First-principles data

NiIBr, 2D sheet, both in-plane lattice constants changed by +4% / DFT (PBE) / net spin moment: 0.7 μB per atom
K3MnF7 (No. 127) / DFT (r2SCAN) / net spin moment: 0.3 μB per atom
IrAu (Pm-3m) / WC / net spin moment: 0.0 μB per atom
RbLi2CrO3 (No. 63) / PBE+U / net spin moment: 0.4 μB per atom
Eu4Au7Sn9 (P-4m2) / PBE+U / net spin moment: 0.0 μB per atom
CsBaVO3 (No. 64) / DFT (r2SCAN) / net spin moment: 0.0 μB per atom
CoNiCuAl3 (No. 6), (010) biaxial strain, ε = -0.75% / DFT (PBEsol) / net spin moment: 0.1 μB per atom
La2MnSb4 (P-4m2), +3.6% shear strain between [100] and [001] / DFT (LDA) / net spin moment: 0.0 μB per atom
Pb2RuSnO6 (P4/mmm) / DFT (PBE) / net spin moment: 0.1 μB per atom
CoCu (No. 221) / DFT (PBEsol) / net spin moment: 0.7 μB per atom
GdNi2GaSi2 (No. 63) / PBE+U / net spin moment: 1.2 μB per atom
CoMnV2O7 (No. 5), +3% uniaxial deformation along [010] / DFT (PBEsol) / net spin moment: 0.7 μB per atom
NdGa3 (Pm-3m) / r²SCAN+rVV10 / net spin moment: 0.0 μB per atom
Ti3Se4 (No. 12), +3% [001]/[010] shear strain / DFT (r2SCAN) / net spin moment: 0.5 μB per atom
FeCoB2 (No. 26) / DFT (PBE) / net spin moment: 0.3 μB per atom
Mg4VN4 (P-43m), -1.2% biaxial strain in the (110) plane / DFT (PBEsol) / net spin moment: 0.1 μB per atom
InCrBr3 (No. 14) / hybrid DFT (HSE06) / net spin moment: 0.8 μB per atom
TiVO4, sheet, +1.5% uniaxial strain in its plane, at right angles to a shortest lattice vector, other dimensions held / WC / net spin moment: 0.2 μB per atom
ZnFeC2O6 (No. 148) / DFT (PBE) / net spin moment: 0.4 μB per atom
Y2Ag2Mn3O10 (No. 139) / PBE+U / net spin moment: 0.5 μB per atom
pyrophanite (manganese(II) titanate), -1% uniaxial deformation along [0001] / SCAN / net spin moment: 0.0 μB per atom
In4TiAlAs5P (No. 8) / DFT (PBE) / net spin moment: 0.1 μB per atom
Fe3CoMnNi (No. 99) / DFT (PBEsol) (remark: doubtful) / net spin moment: 1.0 μB per atom
Fe3Ni3Se8 (No. 12), (001) biaxial strain, ε = -1.5% / DFT (LDA) / net spin moment: 0.1 μB per atom